Computed values

| crystal | symmetry | system | theory | remark | result |
|---|---|---|---|---|---|
| Ce2GaAl4Si | Amm2 | - | PBEsol | - | bulk modulus B 81 GPa |
| CdZnSSe | P63mc | - | r²SCAN | - | strong-absorption edge at α = 10 × 10⁴ cm⁻¹ 3.194 eV; spectral reflectance at 589 nm 20.39 %; real refractive index (589 nm) 2.634; extinction coefficient at 589 nm 0.170; real refractive index (193 nm) 2.303; extinction coefficient at 193 nm 1.768 |
| MgSn5O6 | P4mm, No. 99 | under biaxial strain of +2% in the (001) plane | rev-vdW-DF2 | - | me* 0.39 m_0 |
| ordered Ni3Al0.5Ga0.5Si2 | P6/mmm, No. 191 | - | PET-OMat-S (machine-learned potential) | without LO-TO splitting | top zone-centre optical mode 452 cm⁻¹ |
| Sc5Fe4Pd | P4/mmm, No. 123 | - | r²SCAN | - | volume per atom 17 Å^3/atom |
| VTiPtSe6 | P3m1, No. 156 | - | rev-vdW-DF2 | - | volume per atom 21 Å^3/atom |
| Sc5SiTe4 | I4/m, No. 87 | under biaxial strain of +4.5% in the (001) plane | HSE06 | - | volume per atom 26 Å^3/atom |
| Nb3V2W3 | Immm, No. 71 | - | PBEsol | - | volume per atom 16 Å^3/atom |